Simulation summary

HfO2 (Pca21), interstitial H; HSE06 (remark: shallow levels aren't counted); highest thermodynamically stable charge state 1 e; q_min (most negative stable charge) -1 e
ordered Ba0.5Ca0.5O (Pnma), (1 0 1) slab, terminated by Ba over O and Ba; r²SCAN; position of filled surface states above the valence band edge 0.52 eV; energy of the lowest unoccupied surface state below the CBM 1.84 eV; direction-averaged surface stress (tensile positive) -0.7 N/m
huntite-type YSc3(BO3)4, (11-23) slab, terminated by O over 3 O, from the bulk band edges; r²SCAN; electron affinity (EA) 1.99 eV
MgTi2O2(PO4)2 (P21/c), Ti vacancy, in the growth that favours it most; r2SCAN with HSE06 band edges; defect formation energy of the -4 charge state for EF at the valence band edge 17.48 eV
ZrSi2O6 (C2/c), P_Si; r2SCAN with HSE06 band edges (remark: further charges may be stable); N_unpaired (q = +1) 0.00; N_unpaired (q = 0) 1; N_unpaired (q = -1) 0.00
zinc-blende GaAs (F-43m), Te_As–Se_As complex; HSE06 (remark: the host may rearrange around Se_As–Te_As(0); at or just beyond a band edge in HSE06); (+2/0) thermodynamic transition level above the valence band edge 1.37 eV; (+2/0) thermodynamic transition level below the conduction band edge -0.02 eV
Ti2Ru3As2 (R3m), (01-12) surface, ending in half a plane of Ru over As, from the bulk band edges; HSE06; ionization potential 4.68 eV
Pr3WO6(BO3) (P6_3), (11-20) slab, terminated by Pr over Pr and 2 O, from the bulk band edges; HSE06 (remark: 4f levels left out); ionization potential 6.01 eV